At the mBEEF level, Pb2TiNbO6 in P4/mmm shows a density of states within about 0.2 eV of the Fermi energy of 0.247 states/eV per atom. According to GGA-PBEsol, Ga2AlN3 in P3m1 (-1.5% strain applied along the [0001] axis) has an E_strained − E_unstrained of 2.998 meV atom⁻¹ and a uniaxial normal stress (compression negative) of -5.711 GPa. According to r2SCAN meta-GGA, Zn2Si2P3Sb in C2 (remark: doubtful) has a static εr of 12.5. According to HSE06 hybrid DFT, Cd4SSeTe2 in R3m (under biaxial strain of -1% in the (0001) plane) has a computed smallest valence-to-conduction band gap at the same k-point of 0.866 eV, an E_strained − E_unstrained of 1.564 meV atom⁻¹ and a mean in-plane stress (negative in compression) of -0.812 GPa. According to SCAN+rVV10, K2CaCdBi2 in P-4m2 has a computed smallest valence-to-conduction band gap at the same k-point of 0.339 eV. According to HISS, TlZrS2Cl in P21/m has a G_VRH of 12.25 GPa, a VRH Young's modulus of 32.43 GPa, a maximum phonon frequency at Γ (simulation cell) of 339.4 1/cm, a Poisson's ratio from the Hill-averaged bulk and shear moduli of 0.324, a longitudinal sound speed in the polycrystalline material of 3.112 km/s and a shear sound speed (polycrystalline) of 1.589 km/s. At the SevenNet-0+D3(BJ) (machine-learned potential) level, MnTe in Cmc21 (under biaxial strain of +2.4% in the (100) plane, other dimensions fixed) (remark: doubtful) shows an E_strained − E_unstrained of 10.75 meV atom⁻¹ and a mean in-plane stress (negative in compression) of 2.107 GPa. According to optB88-vdW, CdSnO3 in R3c has a mean atomic volume of 12.8 Å^3/atom. At the vdW-DF-cx level, Mg3ZnSeTe3 in Cm (remark: doubtful: it includes the strain energy of another functional's geometry) shows a formation energy from the elements of -0.80 eV/atom. At the r2SCAN meta-GGA level, HfZr3O in Pm-3m shows a lattice parameter along the a axis of 4.534 Å, a density of 8.343 g/cc and a mean nearest-neighbor separation of 2.455 Å. At the B1WC level, Ba2CN2F2 in P-3m1 shows a computed band gap Eg of 4.92 eV. According to r2SCAN meta-GGA, SiC2N4 in Pn-3m (pressurized to 3 GPa) has a wavenumber of the lowest-lying optical phonon at the Brillouin zone centre (negative if imaginary) of -143.6 1/cm, a mean clamped-ion dielectric constant of 2.482, a polarization-averaged long-wavelength refractive index of 1.575 and a double refraction (ne − no) of 0.000. At the HSE06 hybrid DFT level, TaIr5 in Cmmm (under biaxial strain of -0.75% in the (001) plane) shows a computed band gap Eg of 0.00 eV. At the PET-OMat-S (machine-learned potential) level, B20 RuGe in P213 (-1% strain applied along the [111] axis) (remark: without LO-TO splitting) shows a highest phonon wavenumber at q = 0 (without LO–TO splitting) of 292 1/cm. According to r2SCAN meta-GGA, Cd2Ge2PSbAs2 in C2 has an average nearest-neighbor distance around Ge (CN = 4) of 2.474 Å. According to HSE06 hybrid DFT, Na2H2ClF3 in Pm has a computed smallest valence-to-conduction band gap at the same k-point of 6.228 eV.